At the r2SCAN level, an extra Ru atom in organosilicate glass (SiCOH) with one methyl group to each Si (total cell charge +2, mean over cells of the lowest-energy site) (remark: the glass is a bond-switching model) shows a q_Bader(Ru) of 1.16 e and a total magnetisation of 1.3 Bohr magnetons.
At the ωB97M-V//ωB97X-D3(BJ) level, the gas-phase dissociation W(vinyl)Cl5⁺ (rearranged) → WCl5 + C2H3⁺ (remark: not checked against measurements; far from the other functionals) shows a reaction energy for dissociation at 0 K of 2.44 eV.